Calculations on Bi2CdSe4 (space group C2/m) with r²SCAN+rVV10 yield a band centre from the valence band top (filled shells, Se 4p) of -2.17 eV.
With r²SCAN+rVV10, we obtain for C3H8N4O2 (space group P2_1/c) a mean Bader charge (C) of 0.70 e, a mean Bader charge (H) of 0.21 e, a mean Bader charge (O) of -0.56 e and a mean Bader charge (N) of -0.67 e.
With r2SCAN meta-GGA, we obtain for Tl(SO4)(OH) (space group P1) an electron density of states mass of 0.52 m_e, an effective density of conduction states at 300 K of 9.5e+18 per cm³, a distance to the next conduction band of 2.66 eV, a hole mass of 4.5 m_e, a hole density of states mass of 6.2 m_e and an effective density of valence states at 300 K of 3.8e+20 per cm³.
With r²SCAN+U shifted to the HSE06 gap, we obtain for Ca6MoO8 (space group I4/mmm) a refractive index at 589 nm (across c) of 1.99 and a refractive index at 589 nm (along c) of 1.94.